DFT results

trigonal RuPd [P-3m1, no. 164] / HSEsol / calculated electronic band gap 0.0 eV
trigonal HfTa2SiC4 [P3m1, no. 156] / N12-SX / calculated electronic band gap 0.0 eV